PBEsol on rescaled r2SCAN geometries gives a free-standing 3.03 nm thick (10-10) film of WC (P-6m2) (24 atomic layers, unlike faces with the top one C-terminated) (remark: functionals differ widely on its moments) a largest atomic magnetic moment of 0.00 μB. rev-vdW-DF2//r2SCAN+rVV10 gives the removal of one surface atom as TiF4(g) on fluorinated anatase TiO2(101), with 5.2 terminal F and 5.2 bridging F per nm², after adsorbing 0.9 HF per nm² (1.16 nm^2 surface supercell) (remark: not checked against measurements; an upper bound) a removal energy (at the easiest site found, with any ligands taken from the surface) of 1.57 eV. a collision-limit estimate on r2SCAN-D4//PBE0-D3(BJ) gives the gas-phase reaction V(SiH3)Cl3 → VCl3 + SiH3 (remark: not checked against measurements) a log10 of an upper bound on the high-pressure rate constant in s⁻¹ (200 °C) of 1.9, a log10 of an upper bound on the high-pressure rate constant in s⁻¹ (300 °C) of 4.7 and a log10 of an upper bound on the high-pressure rate constant in s⁻¹ (400 °C) of 6.7. rev-vdW-DF2 gives an ordered monolayer of the carboxylic acid C19H38O2 (R-COOH → RCOO* + H*, R = octadecyl, H* on a surface anion) on bare tetragonal SrTiO3(001), SrO-ended (grafting density 4.95 molecules/nm², 3 per simulation cell) a number of gauche bonds in the tails of 0 per cell, a mean number of bonds to the surface of 3 per molecule and a mean bond length from the molecule's O to the surface's Sr of 2.61 Å. PBEsol on HSE06 geometries predicts that N on Ge's site next to a vacancy of Ge in diamond-cubic Ge (Fd-3m) (at the measured lattice, charge -2, spin 1/2, about Cs symmetry, nucleus: Ge with 4 Ge at 2.46 to 2.53 Å, 2.53 Å from the atom with the most spin, mean of 2 alike) (remark: probably depends on the cell's size; sensitive to the k-mesh) has a net spin on the atom (in its Voronoi cell) of 0.057 electrons. optB88-vdW//rev-vdW-DF2 gives c-CCCH2CHCCCHCH/Ir(100) (remark: the same calculation in rev-vdW-DF2 missed its lab check) a formation energy (against CH4(g) and H2(g)) of 7.67 eV. HISS predicts that F on O's site in amorphous In-Zn oxide (In:Zn = 1:5) (Fermi level at the conduction band minimum, against ½F2 and ½O2) (remark: a learned potential made the glass; not checked against measurements) has a standard deviation over sites of the formation energy (charge +1) of 0.47 eV. r2SCAN on HSE06 geometries predicts that Mo replacing Al in corundum (Al2O3) (charge -1, spin 1, about C3 symmetry, nucleus: Al with 6 O at 1.80 to 2.00 Å, 3.29 Å from the atom with the most spin, mean of 3 alike) (remark: the isotropic part lacks core polarization) has an isotropic ²⁷Al hyperfine coupling a of 7.12 MHz and an axial ²⁷Al hyperfine coupling b (A∥ = a + 2b) of 0.63 MHz. binary-encounter-Bethe (BEB) theory on G0W0 levels//ωB97X-D3(BJ) predicts that gaseous NbF5(SMe2) (name: (dimethyl sulfide)pentafluoroniobium) (remark: not checked against measurements) has a total electron-impact ionization cross section at 12 eV of 0.161 Å², a total electron-impact ionization cross section at 15 eV of 0.832 Å², a total electron-impact ionization cross section at 20 eV of 4.28 Å², a total electron-impact ionization cross section at 30 eV of 10.3 Å², a total electron-impact ionization cross section at 50 eV of 16.2 Å² and a total electron-impact ionization cross section at 70 eV of 18.3 Å². PBEsol on HSE06 geometries gives Si replacing B complexed with Si replacing B in hexagonal BN (at the measured lattice, charge +1, spin 1/2, about C1 symmetry, nucleus: Si with 3 N at 1.69 to 1.71 Å, part of the defect and with the most spin) a net spin on the atom (in its Voronoi cell) of 0.563 electrons. r2SCAN molecular dynamics gives the recoil ejection of H from the surface of hydroxylated monoclinic HfO2(001), 7.6 bridging OH groups per square nanometre (outermost H atom with 1 H-O bond to the surface, 6.641 eV recoil along the outward surface normal, 1.06 nm² cell, 0 K, single trajectory) a force pulling the H back (at 1.57 fs) of 5.14 eV/Å, a force pulling the H back (at 3.53 fs) of 4.79 eV/Å, a force pulling the H back (at 6.69 fs) of 1.91 eV/Å, a force pulling the H back (at 11.82 fs) of 0.13 eV/Å and a force pulling the H back (at 17.66 fs) of 0.04 eV/Å. r2SCAN+rVV10 gives WCl5 on the fully Si–Cl terminated Si(111) surface (0.87 intact molecules per nm²) a net Bader charge on the adsorbate of 0.00 e, a vacuum level shift on adsorption of 0.12 eV and a magnitude of the adsorbate's Hirshfeld spin moment of 0.98 μB.